Computed values

With BEEF-vdW, we obtain for the (11-20) surface of InAl2B2As5 (R3m) (7.6 Å film) an electron affinity χ of 4.4 eV.
Calculations on the (100) surface of RbNaS (P4/nmm) (9.3 Å film) with sX-LDA yield an electron affinity χ of 1.7 eV.
Calculations on RbLiSe(100) surface (P4/nmm) (16.0 Å thick layer) with DFT-HSE06 yield an electron affinity χ of 1.6 eV.
With HISS, we obtain for the (001) surface of K2MgH3F (Immm) (13.3 Å film) an electron affinity χ of 0.5 eV.
Calculations on the (11-20) surface of BaTa2O6 (P-31m) (10.7 Å film) with BEEF-vdW yield an electron affinity χ of 3.3 eV.
With DFT-PBEsol, we obtain for the (010) surface of Ca2NiWO6 (P21/c) (11.0 Å film) an electron affinity χ of 4.6 eV.
With DFT-r2SCAN, we obtain for In5P2As2Sb(010) surface (Cm) (6.5 Å thick layer) an electron affinity χ of 4.4 eV.
Calculations on Rb2CaSn2Se4(010) surface (C2/m) (4.2 Å thick layer) with DFT-r2SCAN yield an electron affinity χ of 3.3 eV.